Calculated properties

Sr$_{2}$Pt$_{2}$Al$_{3}$ (No. 12), (100) face, 14.6 Å slab by DFT-r2SCAN -> surface energy γ 1.07 J m⁻²
V$_{2}$W (No. 164), (10-10) face, 11.0 Å slab by r2SCAN+D3(BJ) -> surface energy γ 3.70 J m⁻²
hexagonal lanthana (No. 164), (10-11) face, 5.9 Å slab by DFT-PBEsol -> surface energy γ 0.96 J m⁻²
RhPt$_{2}$Zn (No. 139), (100) face, 7.7 Å slab by PET-OMat-S (machine-learned potential) -> surface energy γ 1.76 J m⁻²
Cd$_{2}$OSe (No. 36), (110) face, 10.8 Å slab by DFT-PBEsol (remark: doubtful: the cells may differ in a second way, such as a distortion that only some of them made, so their differences needn't come from the stated change) -> surface energy γ 0.47 J m⁻²
TiNi$_{2}$Al$_{5}$ (No. 139), (100) face, 7.8 Å slab by DFT-HSE06 (remark: doubtful: it includes the strain energy of another functional's geometry) -> surface energy γ 1.92 J m⁻²
Cs$_{2}$PbF$_{2}$Cl$_{2}$ (No. 139), (100) face, 7.3 Å slab by DFT-PBEsol -> surface energy γ 0.22 J m⁻²
ScCr$_{2}$Ga$_{4}$ (No. 139), (101) face, 7.8 Å slab by r2SCAN+rVV10 (remark: doubtful: it includes the strain energy of another functional's geometry) -> surface energy γ 1.46 J m⁻²